DyNi4P2 (P42/mnm, No. 136) was studied in DFT-r2SCAN, where its maximum ρλ over the transport axes equals 19.2 ×10⁻¹⁶ Ω m².
Ti5VIr2 (P-4m2, No. 115) was studied in DFT-r2SCAN, where its unsigned on-site spin magnetic moment (V, w/ SOC) equals 0.71 μ_B.
Within r2SCAN+U, La2ZnCrO6 (P-1, No. 2) is found to have a band gap pressure coefficient of -0.8 meV/GPa, a theoretical V(dE_g/dV) of 0.14 eV, a theoretical change in the smallest direct energy gap per unit volumetric strain of 0.00 eV, a logarithmic volume derivative of the magnetic moment of 0.31 and a bulk modulus under hydrostatic loading of 169 GPa.
Within DFT-r2SCAN, LiAg(BF4)2 (P-3m1, No. 164) is found to have an avg. Bader charge (Li) of 0.93 e, an avg. Bader charge (Ag) of 0.85 e, an avg. Bader charge (B) of 2.52 e and an avg. Bader charge (F) of -0.85 e.
Within r2SCAN+U, CsMnP4O12 (P21, No. 4) is found to have a theoretical energy gap of 1.93 eV.
TiCoSn (Pnma, No. 62) was studied in DFT-r2SCAN, where its magnon bandwidth W equals 265 meV.
Within DFT-r2SCAN, Pd6CuSn (P4/mmm, No. 123) is found to have a bare plasma frequency ωpl of 4.90 eV, a Fermi velocity vF (rms) of 4.06 ×10⁵ m/s, a ρλ of 9.78 ×10⁻¹⁶ Ω m², a lowest plasma frequency ωp of 4.78 eV, a largest intraband plasma frequency of 5.13 eV and a figure of merit ρλ along the optimal transport axis of 8.61 ×10⁻¹⁶ Ω m².
Pb2B2S5 (P41212) was studied in DFT-r2SCAN, where its electron effective mass mn* (density of states) equals 2.1 m_0, its 300 K effective density of conduction-band states NC equals 7.7e+19 cm^-3, its energy of the next conduction band above the lowest one equals 0.00 eV, its valence-band hole effective mass equals 1.5 m_0, its hole DOS effective mass equals 2.7 m_0 and its effective density of states in the valence band at 300 K equals 1.1e+20 cm^-3.